DFT results

transition-state theory on rev-vdW-DF2//r2SCAN+rVV10 gives bis(tert-butylimido)bis(dimethylamido)molybdenum adsorbed on a full inhibitor layer of butylphosphonic acid (bound by BuPO3H2 + OH* → PC4H10O3* + H2O; 3.4 per nm²), less one molecule per cell, on amorphous SiO$_2$ surface with an OH density of 4.1 nm⁻² (1.45 nm² surface unit cell) (remark: not checked against measurements; one patch of a glass that a learned potential made; the slab has a lower form; with estimated vibrations) an Arrhenius activation energy for molecular desorption (250 °C) of 0.85 eV, a log10[k$_{des}$,mol (s⁻¹)] at 150 °C of 9.6, a log10[k$_{des}$,mol (s⁻¹)] at 250 °C of 11.6 and a log10[k$_{des}$,mol (s⁻¹)] at 350 °C of 12.8.

transition-state theory on r2SCAN+rVV10 predicts that MoCl5 adsorbed on a full inhibitor layer of butanal (bound by butanal → C4H7O* + ½ H2; 5.9 per nm²), less one molecule per cell, on bare Mo(110) (1.54 nm² cell) (remark: not checked against measurements; each molecule is taken to wait as the bound ion; the adsorbed precursor is ionized, so this holds only at about one per cell; with estimated vibrations) has an Arrhenius activation energy for molecular desorption (400 °C) of 1.69 eV, a log10 of the attempt frequency for molecular desorption in s⁻¹ at 400 °C of 16.8, a log10[k$_{des}$,mol (s⁻¹)] at 250 °C of 0.6, a log10[k$_{des}$,mol (s⁻¹)] at 400 °C of 4.2 and a log10[k$_{des}$,mol (s⁻¹)] at 550 °C of 6.5.

transition-state theory on rev-vdW-DF2//r2SCAN+rVV10 gives bis(ethylbenzene)molybdenum adsorbed on a full inhibitor layer of aniline (bound by aniline → C6H6N* + ½ H2; 2.0 per nm²) on bare W(110) (1.48 nm² cell) (remark: not checked against measurements; a structure isn't fully relaxed; with estimated vibrations) an Arrhenius activation energy for molecular desorption (250 °C) of 0.90 eV, a log10[k$_{des}$,mol (s⁻¹)] at 150 °C of 7.7, a log10[k$_{des}$,mol (s⁻¹)] at 250 °C of 9.8 and a log10[k$_{des}$,mol (s⁻¹)] at 350 °C of 11.2.

transition-state theory on HSE06-D3(BJ)//r2SCAN+rVV10 gives bis(ethylcyclopentadienyl)ruthenium adsorbed on a full inhibitor layer of 1,2,4-triazole (bound by triazole + NH2* → C2H2N3* + NH3; 3.4 per nm²) on amorphous Si$_3$N$_4$ film surface with NH$_2$ and NH site densities of 4.3 and 4.3 nm⁻², respectively (1.16 nm² surface unit cell) (remark: not checked against measurements; one patch of a glass that a learned potential made; the slab has a lower form; with estimated vibrations) an Arrhenius activation energy for molecular desorption (250 °C) of 0.84 eV, a log10[k$_{des}$,mol (s⁻¹)] at 150 °C of 8.3, a log10[k$_{des}$,mol (s⁻¹)] at 250 °C of 10.2 and a log10[k$_{des}$,mol (s⁻¹)] at 350 °C of 11.5.

transition-state theory on rev-vdW-DF2//r2SCAN+rVV10 predicts that pivalic acid adsorbed on Cu(111) (clean surface) (0.88 nm² surface unit cell) (remark: this method missed its lab check on desorption) has an Arrhenius activation energy for molecular desorption (250 °C) of 0.51 eV, a log10[k$_{des}$,mol (s⁻¹)] at 150 °C of 10.8, a log10[k$_{des}$,mol (s⁻¹)] at 250 °C of 12.0 and a log10[k$_{des}$,mol (s⁻¹)] at 350 °C of 12.7.

transition-state theory on r2SCAN+rVV10 predicts that bis(ethylcyclopentadienyl)ruthenium adsorbed on a full inhibitor layer of butylphosphonic acid (bound by BuPO3H2 → PC4H10O3* + ½ H2; 5.7 per nm²), less one molecule per cell, on Ru(0001) (clean surface) (1.57 nm² surface unit cell) (remark: not checked against measurements; the reference layer relaxed to a lower form; with estimated vibrations) has an Arrhenius activation energy for molecular desorption (250 °C) of 0.59 eV, a log10 of the attempt frequency for molecular desorption in s⁻¹ at 250 °C of 18.2, a log10[k$_{des}$,mol (s⁻¹)] at 150 °C of 11.1 and a log10[k$_{des}$,mol (s⁻¹)] at 250 °C of 12.5.

transition-state theory on r2SCAN+rVV10 predicts that WCl5 adsorbed on a full inhibitor layer of aniline (bound by aniline + OH* → C6H6N* + H2O; 4.5 per nm²), less one molecule per cell, on amorphous Al$_2$O$_3$ surface with an OH density of 7.2 nm⁻² (1.11 nm² surface unit cell) (remark: not checked against measurements; one patch of a glass that a learned potential made; the slab has a lower form; with estimated vibrations) has an Arrhenius activation energy for molecular desorption (400 °C) of 0.54 eV, a log10 of the attempt frequency for molecular desorption in s⁻¹ at 400 °C of 16.7, a log10[k$_{des}$,mol (s⁻¹)] at 250 °C of 11.5 and a log10[k$_{des}$,mol (s⁻¹)] at 400 °C of 12.6.

transition-state theory on optB88-vdW//r2SCAN+rVV10 predicts that (cyclopentadienyl)tris(dimethylamido)hafnium adsorbed on a full inhibitor layer of 2,2,6,6-tetramethyl-3,5-heptanedione (enol) (bound by Hthd + OH* → C11H19O2* + H2O; 1.7 per nm²) on amorphous HfO$_2$ surface with an OH density of 6.7 nm⁻² (1.19 nm² surface unit cell) (remark: not checked against measurements; one patch of a glass that a learned potential made; with estimated vibrations) has an Arrhenius activation energy for molecular desorption (250 °C) of 0.90 eV, a log10[k$_{des}$,mol (s⁻¹)] at 150 °C of 8.4, a log10[k$_{des}$,mol (s⁻¹)] at 250 °C of 10.4 and a log10[k$_{des}$,mol (s⁻¹)] at 350 °C of 11.8.

transition-state theory on r2SCAN+rVV10 predicts that bis(ethylcyclopentadienyl)ruthenium adsorbed on a full inhibitor layer of hexamethyldisilazane (bound by SiMe3(NHSiMe3) → Si2C6H18N* + ½ H2; 1.7 per nm²) on clean TiN(100) surface (1.78 nm² surface unit cell) (remark: not checked against measurements; its electronic state is in doubt; with estimated vibrations) has an Arrhenius activation energy for molecular desorption (250 °C) of 0.93 eV, a log10 of the attempt frequency for molecular desorption in s⁻¹ at 250 °C of 18.2, a log10[k$_{des}$,mol (s⁻¹)] at 150 °C of 7.1, a log10[k$_{des}$,mol (s⁻¹)] at 250 °C of 9.2 and a log10[k$_{des}$,mol (s⁻¹)] at 350 °C of 10.7.